DFT results

| crystal | case | method | remark | Ga 1s binding energy shift in the initial-state approximation, relative to the Ga mean in the pristine film [eV] | Ga 1s binding energy shift in the initial-state approximation, relative to the same atom without the defect [eV] |
|---|---|---|---|---|---|
| non-crystalline InGaZnO4 formed by cooling at 3 kelvin per picosecond | Ga atom (bonded to 4 O; 3.79 Å from the defect) at an O vacancy holding one H (charge -1; as H on metal; the missing O was bonded to 2 In and 1 Zn; nearest metals Zn at 1.4 Å, Ga at 1.5 Å, In at 2.4 Å, Zn at 2.9 Å and Zn at 3.5 Å) | r2SCAN | not checked against measurements; a learned potential made the glass; metals trap two of the electrons, and in HSE06 such forms are almost never as stable as charge +1; without the cell's charged background, about 0.2 eV higher per unit of positive charge; with the core hole its sign may differ | -0.12 | -0.28 |